Calculated properties

[r²SCAN+rVV10] MnNBr [P-6m2, #187], P = 4 GPa (remark: not the ground state): computed electronic band gap = 0.5 eV
[WC] BePb2S2Se [P3m1, #156]: computed electronic band gap = 0.6 eV
[GGA-PBEsol] TiO2 [P3121, #152], using the GeO2 cell parameters: computed electronic band gap = 3.5 eV [experimental value: unstrained TiO2 (anatase, I41/amd): band gap = 3.21 eV (indirect)]
[r²SCAN] Ag2CuAl9 [P4/mmm, #123], under biaxial strain of +1.6% in the (001) plane: computed electronic band gap = 0.0 eV
[PW91] Ni3Ga2Sn2 [Cm, #8]: computed electronic band gap = 0.0 eV
[LAK] α-cristobalite SiO2 [P41212, #92]: computed electronic band gap = 5.8 eV [experimental value: SiO2 (quartz, P3121): band gap = 9.0 eV (approximate)]
[HSE] SiGe [Imm2, #44]: computed electronic band gap = 1.0 eV [experimental value: Si0.5Ge0.5 (alloy, amorphous): optical gap = 1.43 eV (film, hydrogenated a-Si,Ge:H, about 50 at.% Ge, magnetron sputtered, Tauc plot)]
[r²SCAN] YScTa2O8 [P2, #3]: computed electronic band gap = 4.7 eV
[GW (G0W0@PBEsol)] Al3InN4 [Cm, #8], [010] axis strained uniaxially by +1.5%: computed electronic band gap = 3.6 eV
[r²SCAN] TaW2Mo [C2/c]: computed electronic band gap = 0.0 eV
[PBEsol0] NaBr [Fm-3m], on the lattice of NaCl: computed electronic band gap = 6.6 eV [experimental value: unstrained NaBr (NaCl structure, Fm-3m): band gap = 7.5 eV]
[r²SCAN] Al4P2AsSb [Pmm2, #25], [010] axis strained uniaxially by -2%: computed electronic band gap = 0.8 eV
[HSE] PbGaGeH [P3m1]: computed electronic band gap = 0.0 eV
[GW (G0W0@PBEsol)] SnSi11 [Pmm2, #25] (remark: doubtful: the step to a band edge, which was taken from another method's bands, may not hold here): computed electronic band gap = 0.6 eV
[GGA-PBE] Cu3Al2 [C2/m, #12], under biaxial strain of +1.5% in the (001) plane: computed electronic band gap = 0.0 eV [experimental value: unstrained Cu3Al2 (δ): band gap = 0 eV (metallic, no gap)]
[GGA-PBEsol] Mo4S3Se3Te2 [P3m1, #156]: computed electronic band gap = 0.2 eV
[GGA-PBEsol] NbTiC [P3m1, #156]: computed electronic band gap = 0.0 eV
[GGA-PBEsol] LaGaAs [I-4m2, #119], -3% biaxial strain parallel to (100), zero out-of-plane strain: computed electronic band gap = 0.0 eV
[HSE06@PBE] YGa2AlAs4 [Pm]: computed electronic band gap = 0.8 eV
[rSCAN] ZrMoS4 [P-6m2, #187]: computed electronic band gap = 0.0 eV
[revTPSS] Hg2SeTe [P-4m2], -3% uniaxial strain along [001]: computed electronic band gap = 0.0 eV
[DFT-LDA] TiSi [Cmmm], -1% uniaxial strain along [100]: computed electronic band gap = 0.0 eV [experimental value: unstrained TiSi (Pnma): band gap = 0 eV (metallic, no gap)]
[DFT-LDA] VMo3Te2S6 [Pm], +0.8% uniaxial strain along [100]: computed electronic band gap = 0.0 eV
[GGA-PBEsol] SrPbZr2O6 [I-42m], +1% uniaxial strain along [100]: computed electronic band gap = 3.3 eV
[r²SCAN+D3(BJ)] Ga3AlSb4 [R3m, #160], [0001] axis strained uniaxially by +1%: computed electronic band gap = 0.6 eV
[WC] CoAg [P-6m2, #187], -3.6% [1-100] uniaxial strain, lateral dimensions fixed: computed electronic band gap = 0.0 eV
[GGA-PBE] MgHgZn2Te4 [P-4m2, #115], -2.25% [100] uniaxial strain, lateral dimensions fixed: computed electronic band gap = 0.6 eV
[HSE06@PBE] Ta2O5 [Cmmm, #65]: computed electronic band gap = 4.0 eV [experimental value: Ta2O5 (phase not stated): band gap = 4.0 eV (approximate)]
[WC] PbCdSSe [R3m]: computed electronic band gap = 0.9 eV
[HSE03] WSnS3Se, two-dimensional (2D) nanosheet: computed electronic band gap = 0.0 eV
[PBE0] zinc-blende GaAs [F-43m]: computed electronic band gap = 1.4 eV [experimental value: band gap = 1.42 eV (300 K)]
[GGA-PBEsol] ZrWN2 [P-6, #174], under biaxial strain of -2% in the (0001) plane: computed electronic band gap = 0.0 eV